Simulation summary

DD-RSH-CAM predicts that Nb on Si's site in zinc-blende GeSi [F-43m] (remark: a charge may not be stable) has a zero phonon line (electron capture at charge 0) of 0.63 eV.